DFT results

When Sc3NiCu2 [Cmmm] (-1.5% biaxial strain in the (001) plane) is calculated with HSE06 (remark: doubtful), the strain energy is 4.052 meV/atom.